DFT results

Task: estimate the GGA-PBE result for the In2GaSb2As(010) surface [Cm] (slab thickness = 6.7 Å).
Answer: calculated smallest direct gap 0.740 eV

Task: estimate the PET-OMat-S (machine-learned potential) result for TiNbO4 [I-4m2].
Answer: cell volume per atom 12.9 Å3/atom

Task: estimate the PET-OMat-S (machine-learned potential) result for ordered Sn0.2Si0.3Ge0.5 [Cm].
Answer: bulk modulus 58 GPa

Task: estimate the PET-MAD-S 1.6 (machine-learned potential) result for the omega-Ti(0001) surface (slab thickness = 9.3 Å).
Answer: surface energy 2.21 J/m2
Experiment gives Ti (P63/mmc) a mean surface energy of 1.7 J/m².

Q: What does MACE-MPA-0 (machine-learned potential) give for NbW2S6 [Cm] (remark: doubtful: it includes the strain energy of another functional's geometry)?
A: The heat of formation is -0.86 eV per atom.

Q: What does GGA-PBEsol give for ordered Mg0.2Cd0.6Zn0.2Te [Cm]?
A: The a-axis lattice constant is 14.98 angstrom, the unit-cell parameter b is 4.518 angstrom and the c is 11.09 angstrom.

Q: What does MS2 give for the ordered GaP0.5As0.5(100) surface [Pmn2_1] (slab thickness = 5.9 Å) (remark: doubtful: it includes the strain energy of another functional's geometry)?
A: The surface energy is 0.73 J/m2.

Q: What does GGA-PBEsol give for a neutral Cd vacancy defect (VCd) in ordered Cd0.5Hg0.5S [R3m] (28-atom supercell, referenced to the pure elements)?
A: The formation energy is 3.63 eV.

Task: estimate the DFT-LDA result for Bi substituting for Te (site 5 of 5) in CuSb2GaTe5 [P3m1] (1 in 20).
Answer: average DOS within approximately ±0.4 eV of the Fermi level 0.385 states/eV per atom

Q: What does DFT-LDA give for a two-dimensional structure of ordered In0.5Ga0.5Se [P3m1] (3 monolayers)?
A: The calculated smallest direct gap is 0.674 eV.

Q: What does PET-OMAD-S (machine-learned potential) give for a neutral N vacancy defect (VN) in In2AlNAs2 [Imm2] (30-atom supercell, referenced to the pure elements)?
A: The formation energy is 0.41 eV.

Task: estimate the HSE06@PBE result for a two-dimensional structure of ordered WS0.5Se1.5 [P2/m] (2 monolayers).
Answer: calculated smallest direct gap 1.863 eV